DFT results

We ran GGA-PBEsol on V3C [Cmcm] and found that its refractive index n (λ = 193 nm) is 1.656.
When K2LiGaF6 [Fm-3m] is calculated with GGA-PBEsol, the VRH shear modulus G is 27.74 GPa, the polycrystalline Young's modulus (Hill) is 70.54 GPa, the C11 is 74.46 GPa, the C12 is 39.88 GPa and the C44 is 38.08 GPa.
When CaCoRuGe2 [I-4m2] is calculated with MACE-MPA-0 (machine-learned potential), the cell volume per atom is 18 Å³/atom.
When AlBN2 [R3m] is calculated with GW (G0W0@HSE06), the calculated minimum direct band gap is 6.144 eV.
We ran Hartree-Fock on NaAg2PCl6 [R3] and found that its calculated E_gap is 10.7 eV.
When Cu2CdGeTe4 [I-4] (-4.5% biaxial strain in the (001) plane) is calculated with r²SCAN, the cell volume per atom is 28 Å³/atom.
When CsScSSe [R3m] is calculated with HSE, the ΔHf is -1.8 eV/atom.
When RbMg4P3 [R-3m] is calculated with GGA-PBEsol, the calculated minimum direct band gap is 1.255 eV.